DFT results

## (1 1 0)-oriented Y3AgCu2 surface (P4/mmm), film thickness 7.4 Å
DFT (PBEsol) results
work function φ: 3.28 eV

## Co3GaAl2 (P4/mmm), Cu substituting for Ga, 1 in 4
DFT (PBEsol) results
ΔE_sub: 0.92 eV

## MgZn2SSe2 (I-4m2), (100) surface, 4.0 Å film
DFT (PBEsol) results
ionization energy: 5.99 eV

## (0 1 0)-oriented Ag2TeS2Se surface (Cmc2_1), film thickness 8.4 Å
MS1 results
ionization energy: 5.45 eV

## (0 0 1)-oriented VO surface (P4/nmm), film thickness 8.9 Å
LDA+SOC results
electronic DOS in a window of about ±0.2 eV centered on the Fermi energy: 0.935 states/eV per atom
highest spin magnetic moment among all atomic sites: 0.778 Bohr magnetons
maximum on-site orbital magnetic moment (absolute value): 0.003 Bohr magnetons

## Bi2Te3-type In2Te3, sheet, 2 ML
r2SCAN+D3(BJ) results
calculated energy band gap: 0.00 eV
measured: bulk In2Te3 (sphalerite, high-temperature, F-43m): band gap = 1.0 eV (298 K, approximate)

## ScPd2Pb (Fm-3m), Bi substituting for Pb, 25% Bi
r2SCAN meta-GGA results
electronic DOS in a window of about ±0.4 eV centered on the Fermi energy: 0.444 states/eV per atom

## V3Si4Ge2 (C2)
OFR2 results
remark: doubtful: it includes the strain energy of another functional's geometry
E_form: -0.32 eV/atom

## NbV2 (Fd-3m), point defect H_i^{0}, supercell size: 24 atoms, chemical potential limit: Nb-rich
rev-vdW-DF2 results
remark: doubtful: it includes the strain energy of another functional's geometry
formation enthalpy: -0.57 eV

## (1 0 0)-oriented Bi3Sb2Te2 surface (C2/m), film thickness 21.6 Å
DFT (PBEsol) results
work function φ: 3.85 eV

## Zr2Ta2MoC5 (Cm), point defect P_C (next to 6 Ta), 1 out of 15
r2SCAN meta-GGA results
a-axis lattice constant: 5.632 Å
b lattice parameter: 3.250 Å
c lattice constant: 13.31 Å
avg. dopant–NN distance (6 neighbors): 2.491 Å
volume change per atom: 3.490 %

## Zr2Ag3 (P4/nmm)
r2SCAN meta-GGA results
V/N: 19.3 Å^3/atom

## (0 0 1)-oriented HfZrCuSi4 surface (Cmcm), film thickness 7.3 Å
r2SCAN meta-GGA results
surface energy σ: 1.84 J m⁻²

## Mn2NiO8 (P-3), sheet, 1 ML
HSE06 hybrid DFT results
calculated energy band gap: 2.12 eV

## (10-11)-oriented Eu surface (P6_3/mmc), film thickness 11.6 Å
DFT (PBEsol) results
⟨dNN⟩: 3.701 Å
slab thickness d between the centres of the outermost atoms: 9.047 Å
shortest interatomic distance: 3.698 Å

## Ag2Cu3, (101) film, ca. 8 Å thick
HSE06 hybrid DFT results
calculated energy band gap: 0.00 eV